Calculated properties

Cu(100) (Fm-3m)/TlI(010) (Cmcm) junction; r²SCAN+rVV10 (remark: this method failed a lab check: work of separation); work of separation: 0.810 J/m²
ML GeS in contact with Al(100); r²SCAN+rVV10 with HSE06 band edges (remark: this method failed a lab check: a barrier's change between two contacts, against spectra); electron barrier: 0.880 eV; hole barrier: 1.52 eV
Mo0.25W0.75S2 on WTe2; HSE06 with r²SCAN's spin-orbit shift; theoretical lower sheet's gap: 1.14 eV; theoretical upper sheet's gap: 2.05 eV
GeS(001) (Pnma)/CdCN2(01-12) (R-3m); r²SCAN+rVV10 with HSE06 band edges; valence offset (film less substrate): 0.240 eV; conduction offset (film less substrate): -1.67 eV
Pnma GeS(100) on P63mc MgTe(10-10); r²SCAN+rVV10; work of separation: 0.310 J/m²; shortest distance across: 2.69 Å; interface dipole: -0.958 eV
Mn3W/a-Al2O3 interface; r2SCAN (remark: a learned potential made the glass); work function of the parted electrode: 4.16 eV; unrelaxed work of separation: 2.46 J/m²
Mg(0001) (P63/mmc)/NbN(10-10) (P-6m2) junction, coincidence cell 3; r²SCAN+rVV10; work of separation: 1.84 J/m²; shortest distance across: 2.05 Å; contact potential: -1.73 eV
AlP(110) (F-43m)/SnS(100) (Pnma), coincidence cell 2; r²SCAN+rVV10 with HSE06 band edges; valence offset (film less substrate): -0.433 eV; conduction offset (film less substrate): 0.604 eV
ordered BeGeAs0.5P1.5 in C2; derived from HSE06 and from an estimate of the branch point (r²SCAN); shifted height of the branch point above the conduction-band bottom: -1.149 eV
Cmcm Sr2Ta2O7(010) on C2/m Gd3BiO3(100); r²SCAN+rVV10; work of separation: 1.08 J/m²; shortest distance across: 2.36 Å; interface dipole: 0.265 eV
AlP(110) (F-43m)/AlAs(110) (F-43m) junction; r²SCAN+rVV10; work of separation: 2.11 J/m²; shortest distance across: 2.38 Å; interface dipole: 0.00969 eV
Ac2O3(0001) (P-3m1)/Al2O3(0001) (R-3c) junction; r²SCAN+rVV10; work of separation: 2.18 J/m²; shortest distance across: 1.76 Å; interface dipole: -0.737 eV